Calculated properties

Within ωB97X-D3(BJ), the protolytic elimination of HCl from TiCl4 + PH3 to form Ti(PH2)Cl3 in the gas phase is found to have an interatomic distance R(Ti-P) of the newly created bond in the first product of 2.38 angstrom, a MBO(Ti–P) for the new bond in the first product of 1.14, a Hirshfeld charge of Ti in the first product of 0.38 e, a H-Cl distance (new bond, second product) of 1.28 angstrom and a H-Cl Mayer BO (bond formed, product 2) of 0.99.